DFT results

[r2SCAN+rVV10] amorphous HfOF2, top Hf atom (originally bonded to 6 F) carrying 2 HCOO (the surface has 2 F fewer), 1.39 nm² cell (remark: a state may be metastable; one site of one small amorphous model): Bader partial charge on the hafnium atom = 2.90 e, total ligand charge from Bader analysis = -1.39 e, displacement of the Hf atom toward the vacuum = -0.03 angstrom, shortest Hf–surface bond length = 2.01 angstrom, number of unbroken bonds between the Hf atom and the surface = 4
[DFT (r2SCAN)] MgZn3Se4 (P-43m), Hf on Mg's site, an ordered alloy: hafnium Bader net charge at a total defect charge of +2 = 2.07 e